DFT results

The removal of one surface atom as SiI4(g) on (010)-oriented NiSi (Pnma axes, b shortest) with 10.6 iodine atoms per square nanometer adsorbed on its previously bare surface (surface area of 1.13 nm² per cell) was studied in RPBE//r2SCAN+rVV10 (remark: not checked against measurements; a rebuilt layer, which a real surface needn't reach; an upper bound; the starting surface has a lower form), where its removal energy at the easiest site found, with any ligands taken from the surface equals -1.04 eV.
Within r2SCAN-D4//ωB97X-D3(BJ), the gas-phase bond fission of SiHCl$_{2}$Br yielding SiHCl$_{2}$ + Br (remark: not checked against measurements) is found to have an energy required to break the bond at T = 0 K of 3.89 eV.
Within r2SCAN, an In atom (bonded to 6 O; to 5 O without the defect; 3.32 Å from the defect) at interstitial H (charge -1; as a hydroxyl; nearest metals In at 2.6 Å, In at 2.7 Å, In at 2.8 Å, In at 2.8 Å and In at 3.1 Å) in In$_{2}$O$_{3}$ in the amorphous phase (remark: such values missed their lab check, which had only other elements; a learned potential made the glass; it may ionize in a larger cell; metals trap two of the electrons, and in HSE06 such forms are almost never as stable as charge +1; includes a lasting rearrangement of the glass) is found to have a C_Q(¹¹⁵In) of -188 MHz and an EFG tensor asymmetry of 0.78.
polar orthorhombic (Pca21) HfO2 with Al on 3.12% of the cation sites and Ta on 3.12% of the cation sites (stress-free, one quasi-random Hf30AlTaO64 cell, single domain, axis 1 the long one and 3 along the polarization as counted from fluorite) was studied in r2SCAN+rVV10 (remark: not checked against measurements), where its elastic constant C$_{11}$ equals 383 GPa, its elastic constant C$_{22}$ equals 411 GPa, its elastic constant C$_{33}$ equals 407 GPa, its elastic constant C$_{23}$ equals 133 GPa, its elastic constant C$_{13}$ equals 110 GPa and its elastic constant C$_{12}$ equals 144 GPa.
Within PBE0-D3(BJ) on r2SCAN+rVV10 geometries, the reaction Si-O + H2O → Si-OH + H-O of one molecule with one Si-O bond in Si$_{36}$O$_{75}$H$_{6}$ model of amorphous SiO$_{2}$ with a 1:6 OH-to-Si ratio (for one representative 1.62 Å Si–O bond, attacked Si coordinated by 4 O, leaving O by 2 Si, Si–O–Si angle 142°) (remark: the glass is a bond-switching model) is found to have a theoretical E$_{g}$(Γ) before the molecule arrives of 8.32 eV, a theoretical Γ-point band gap of the supercell in the pre-reaction complex of 7.96 eV, a theoretical HOMO–LUMO gap of the transition-state cell at Γ of 7.92 eV and a theoretical Γ–Γ gap of the periodic cell in the product configuration of 8.18 eV.
The reaction H(g) → H(surface) on initially clean Al(110) after adsorption of 6.7 H atoms per nm² (surface area of 0.90 nm² per cell) was studied in r2SCAN+rVV10 (remark: this method missed its lab check; a rebuilt layer, which a real surface needn't reach), where its average reaction energy from zero to this coverage equals -2.37 eV.
Within HSE06 ΔSCF on r2SCAN+rVV10 geometries, a C atom (in a molecule with no bond to the surface; bonded to 2 C and 2 Co) of intact adsorbed dicobalt hexacarbonyl tert-butylacetylene on amorphous SiO$_{2}$ bearing 4.1 silicon-bound CH$_{3}$ groups per square nanometer (θ = 0.69 nm⁻²) (remark: not checked against measurements; one small patch, and a learned potential made the glass) is found to have a core-level C 1s binding-energy shift (relative to C bonded to 2 C and 2 Co in gaseous CCTBA) of -0.93 eV.
an adlayer of acac on Ru(10-15) (1.35 nm² cell, acac: acetylacetonate) was studied in rev-vdW-DF2, where its Φ at 3.0 adsorbates per nm² equals 3.30 eV, its q$_{Bader}$ per adsorbate (average, 3.0 nm⁻²) equals -0.75 e, its Φ at 4.4 adsorbates per nm² equals 3.58 eV and its q$_{Bader}$ per adsorbate (average, 4.4 nm⁻²) equals -0.61 e.
Within one-shot HSE06 on r2SCAN+rVV10 orbitals and geometries, an isolated slab with 8 metal-atom layers built from bulk P21/c ZrO$_{2}$ in the (110) orientation (nothing adsorbed on either face) (remark: not checked against measurements; the k-mesh can miss a band edge) is found to have an E$_{vac}$ − E$_{VBM}$ averaged over both surfaces of 6.79 eV, a mean electron affinity of the two faces of 1.46 eV and a theoretical band-gap energy (counting any surface states) of 5.33 eV.
The reaction O-H* + RuCp2 → O-Ru(C5H5)* + CpH (first ligand exchange) on hydroxylated monoclinic HfO2(-111), with 2.3 terminal OH and 2.3 bridging OH per nm² (1.31 nm² cell) was studied in transition-state theory on r2SCAN+rVV10 (remark: this method missed its lab check on barriers; the products lie above the transition state; the reference surface relaxed to a lower form), where its log10 of the rate constant in s⁻¹ from the adsorbed state at 100 °C equals -12.4, its log10 of the rate constant in s⁻¹ from the adsorbed state at 200 °C equals -7.1, its log10 of the rate constant in s⁻¹ from the adsorbed state at 300 °C equals -3.6 and its log10 of the rate constant in s⁻¹ from the adsorbed state at 400 °C equals -1.2.
Within r2SCAN+rVV10, (Y, Nb)-codoped t-ZrO$_{2}$ (P42/nmc) with dopants on 6.25% and 6.25% of cation sites, respectively (film constrained in plane to the (001) net of the polar phase, biaxially strained by 0%, own lowest-energy orientation, alloy modeled by one Zr$_{28}$Y$_{2}$Nb$_{2}$O$_{64}$ SQS) is found to have an average QTAIM atomic charge of Y of 2.26 e, an average QTAIM atomic charge of Zr of 2.69 e, an average QTAIM atomic charge of Nb of 2.84 e and an average QTAIM atomic charge of O of -1.34 e.
The reaction AlCl2* + F* → Al vacancy + AlFCl2(g) at a top Al atom (originally bonded to 3 F and 3 O) on surface-fluorinated α-Al$_{2}$O$_{3}$(0001), 10.2 F nm⁻² (reconstructed surface, 1.37 nm² cell) was studied in rev-vdW-DF2//r2SCAN+rVV10 (remark: not checked against measurements; a state may be metastable; the starting site has a lower form; the surface has many rebuilt forms, and lower ones may exist), where its desorption energy of the volatile etch product equals 4.12 eV.
Within r2SCAN, substitutional Cr in diamond cubic Si (total magnetic moment 2 μB for q = 0 and 3 μB for q = -1) (remark: may be a broken-symmetry spin state; one charge would lose its carrier to a band; the carrier changes its orbital on the way; such barriers missed their lab check, and real ones can be far lower) is found to have a classical barrier for electron capture at charge state 0 (configuration-coordinate diagram) of 0.03 eV, a Marcus electron-capture barrier, q = 0 of 0.03 eV and a non-radiative hole-capture barrier by Marcus theory, starting from charge state -1 of 0.96 eV.
An O atom (neighbours Ga at 1.86 Å (which has 5 O), Zn at 1.88 Å (4 O), In at 2.20 Å (5 O); 3.08 Å from the defect) at an O vacancy (charge 0; the missing O was bonded to 3 In; nearest metals In at 1.8 Å, In at 2.0 Å, In at 2.6 Å, Ga at 3.4 Å and Ga at 4.0 Å) in amorphous In-Ga-Zn oxide (In:Ga:Zn = 1:2:1) was studied in r2SCAN (remark: such values missed their lab check; a learned potential made the glass; includes a lasting rearrangement of the glass), where its ¹⁷O quadrupolar coupling constant C_Q equals 3.73 MHz and its EFG tensor asymmetry equals 0.82.
Within RPBE, the Σ51 (551)[1-10] symmetric tilt grain boundary in CsCl-type RuAl (remark: not checked against measurements; may depend on the cell's size) is found to have an E$_{GB}$ of 1.482 J/m^2.
Within r2SCAN+rVV10, the reaction Si-H* + GaMe3 → Si-GaMe2* + CH4 (ligand exchange on a hydrogen-ended surface) on H-terminated Si$_{0.5}$Ge$_{0.5}$(100)-(2×1) with one H per dimer atom (A = 1.22 nm² per surface cell) (remark: not checked against measurements; one random arrangement of the alloy) is found to have a barrier height referenced to the adsorbed state of 1.05 eV, a transition state energy with respect to the isolated reactants of 0.57 eV, an E$_{a}$,rev (from adsorbed products) of 1.70 eV and an effective energy barrier including the desorption step (largest climb from any state to any later state) of 1.05 eV.
a neutral Kr atom interacting with a neutral In atom in vacuum (lowest state found, referenced to the free atoms) was studied in scalar-relativistic CCSD(T) (remark: not checked against measurements), where its interaction energy at a separation of 0.4 Å equals 5064.2 eV, its interaction energy at a separation of 0.45 Å equals 3564.3 eV, its interaction energy at a separation of 0.5 Å equals 2581.1 eV, its interaction energy at a separation of 0.6 Å equals 1470.1 eV, its interaction energy at a separation of 0.7 Å equals 891.4 eV and its interaction energy at a separation of 0.8 Å equals 546.5 eV.
Within r2SCAN+rVV10//rev-vdW-DF2, Al(C2H5)Cl adsorbed on Al/Ir-terminated IrAl(110) (remark: the same calculation in rev-vdW-DF2 missed its lab check) is found to have an E$_{form}$ using solid Al and CH$_{4}$, HCl and H$_{2}$ gases as references of -1.76 eV.
HF adsorbate on a clean bixbyite Y$_{2}$O$_{3}$(111) slab (coverage 0.52 per nm², reacted: split into F (on Y) and H (on O), 1 F-H bond opened) was studied in RPBE-D3//r2SCAN+rVV10 (remark: not checked against measurements), where its reactive adsorption energy from the gas (negative if exothermic) equals -2.66 eV.
dissociation of adsorbed cyclo[CH$_{2}$CH$_{2}$CHCHCH$_{2}$CHCHCH] into cyclo[CCH$_{2}$CH$_{2}$CHCHCH$_{2}$CHCH]* and H* on Rh(211) was studied in RPBE//rev-vdW-DF2, where its E$_{a}$ from the adsorbed reactant equals 0.47 eV.
the gas-phase abstraction Ir(MeCp)(cod) + OH → Ir(cyclo[C(CH2)CHCHCHCH])(cod) + H2O (cod: 1,5-cyclooctadiene) was studied in r2SCAN-D4//ωB97X-D3(BJ) (remark: the same calculation in ωB97M-V missed its lab check on activation energies), where its activation enthalpy at 298 K relative to the separated reactants on the doublet surface equals -47.9 kJ mol⁻¹.
Within transition-state theory on r2SCAN+rVV10, the reaction C6H4N3* + H2O → benzotriazole + OH* at a full inhibitor layer of benzotriazole (bound by benzotriazole + NH2* → C6H4N3* + NH3; 3.4 per nm²) on non-crystalline Si$_{3}$N$_{4}$ with 4.3 surface NH$_{2}$ and 4.3 surface NH per square nanometer (10 Pa gas pressure, 1.16 nm² cell) (remark: this method missed its lab check on layers' densities and losses; its edge-sharing tetrahedra may be unusually reactive; one patch of a glass that a learned potential made; the saddle covers only part of the step; the slab has a lower form; the top comes before the co-reactant splits) is found to have an activation energy for reaction out of the adsorbed state from the Arrhenius equation at 250 °C of 1.74 eV, a log10 of the pre-exponential factor for the reaction from the adsorbed state in s⁻¹ at 250 °C of 11.2, a lg(k/s⁻¹) for the reaction starting from the adsorbed state, 250 °C of -5.6, a log10 of the backward rate constant (s⁻¹) at 250 °C of -6.4 and a log10 of the reaction probability per impingement at T = 250 °C of -16.2.
Within HSE06 on r2SCAN geometries, a Ga atom (bonded to 4 O; 2.83 Å from the defect) at interstitial H (charge -1; as H on metal; nearest metals Ga at 1.8 Å, In at 1.8 Å, Zn at 2.5 Å, In at 2.8 Å and Ga at 2.8 Å) in amorphous mixed oxide of indium, gallium and zinc in the atomic proportions 4:2:3 (remark: such values missed their lab check; a learned potential made the glass; usually not the lowest form at this charge) is found to have a gallium-71 quadrupolar coupling C_Q of 15.1 MHz.
An Ag substitutional on C in 4H-SiC (4H phase, defect on the C h site, charge state +3, without free-carrier scattering, orientationally averaged) was studied in HSE06 (partly with r2SCAN force constants) + T-matrix and Boltzmann transport (remark: the same calculation in r2SCAN missed its lab check on dopants that give free carriers; the defect's scattering is probably a little low; from a small supercell, whose images affect the defect strongly), where its number density of defects degrading the 300 K lattice thermal conductivity by 10% equals 2.3e+18 per cm³ and its number density of defects degrading the 300 K lattice thermal conductivity by 50% equals 4.1e+19 per cm³.
a 5-layer stack of MoS2 in AbA CaC AbA BcB CbC stacking (sites lettered from the bottom, anions in capitals) was studied in LDA (remark: not checked against measurements), where its ΔV (electrostatic potential averaged over atomic sites, layer 2 − layer 1, counted from the bottom) equals 94.4 mV, its ΔV (electrostatic potential averaged over atomic sites, layer 3 − layer 2, counted from the bottom) equals -81.2 mV, its ΔV (electrostatic potential averaged over atomic sites, layer 4 − layer 3, counted from the bottom) equals -83.1 mV and its ΔV (electrostatic potential averaged over atomic sites, layer 5 − layer 4, counted from the bottom) equals -15.4 mV.
phosphorus at the coincidence-lattice interface of molybdenum (110) with the nitrogen-terminated (111) face of TiN (A = 0.98 nm² per solute, coincidence lattice of 14:13 surface meshes, azimuthal rotation 0.8°, TiN strained by 0.2% and -2.7%) was studied in r2SCAN (remark: this method missed its lab check; an idealized interface, with no sites tried inside the TiN; the fracture surfaces are metastable), where its Rice-Wang change in work of separation per solute atom, solute on the TiN fracture surface (negative if embrittling) equals -1.70 eV and its W$_{sep}$(segregated) − W$_{sep}$(clean) per unit area, solute on the TiN fracture surface equals -0.28 J/m^2.
fluorine interstitial (F_i) in amorphous Ga-Zn oxide with Ga:Zn = 1:2 (site where it relaxes to a fluoride ion in the -1 charge state, d(F–Ga) = 1.95 Å, d(F–Zn) = 2.09, 2.41 Å, E$_{F}$ = E$_{C}$, μ_F = ½E(F$_{2}$)) was studied in HISS (remark: a learned potential made the glass; not checked against measurements; one site in one model), where its E^f (q = -1) equals -4.38 eV.
Ba-doped anatase TiO$_{2}$ with 1 Ba substituting for Ti and 1 oxygen vacancy per 16 formula units (energetically preferred among sampled configurations, mechanically free, P1 structure) was studied in DD-PBE0 on r2SCAN+rVV10 geometries (remark: not checked against measurements; the anatase cell is partly reconstructed), where its theoretical band-gap energy equals 3.66 eV.
O-vacancy defect in a-In-Ga-Zn-O of metal composition In:Ga:Zn = 3:1:1 (atomic) (averaged across samples) was studied in DD-PBE0 (remark: a learned potential made the glass; not checked against measurements), where its percolation threshold energy for long-range hopping above the most stable site, charge state +2 equals 1.39 eV.
Within PBEsol + Boltzmann transport with a constant mean free path, orthorhombic CaIr$_{2}$B$_{2}$ (space group #70) (crystal structure from r²SCAN, cell edges a, b, c in order of increasing length) (remark: the same calculation in r2SCAN missed its lab check; the mean Hall coefficient's sign depends on the scattering that is assumed; so anisotropic that a polycrystal's value can lie far from the mean) is found to have an ordinary Hall coefficient for B ∥ a and ω$_{cτ}$ ≪ 1 at 295 K (R$_{H}$ < 0 for electrons) of 17.9 ×10⁻¹⁰ m³/C, a low-field Hall coefficient R$_{0}$ for H ∥ b at T = 295 K of 7.45 ×10⁻¹⁰ m³/C, an ordinary Hall resistivity per unit field ρ$_{H}$/B at 295 K for weak B along c (negative for electron-like conduction) of -9.65 ×10⁻¹⁰ m³/C and a direction-averaged ordinary low-field Hall coefficient R$_{H}$ at 295 K (negative for electrons) of 5.24 ×10⁻¹⁰ m³/C.
RP-structured Sr$_{4}$Ti$_{3}$O$_{10}$ ((001) film at -0.5% biaxial strain, space group Cmce, the ideal Ruddlesden-Popper cell's axes a ≤ b, single domain at 0 K and fixed strain) was studied in LDA (remark: the same calculation in r2SCAN+rVV10 missed its lab check), where its lowest principal static dielectric constant equals 37.5, its intermediate principal static dielectric constant equals 133 and its ε$_{static}$ (largest eigenvalue) equals 139.
Within r2SCAN, H interstitial in amorphous In-Ga-Zn-O (In:Ga:Zn = 1:3:2) (model 5 (168 atoms/cell), Fermi level at E$_{C}$, reservoir ½H$_{2}$) (remark: a learned potential made the glass; not checked against measurements; includes a lasting rearrangement of the glass) is found to have a formation energy at the energetically preferred site for a hydroxyl beside a pair of trapped electrons, net charge -1 of 0.61 eV.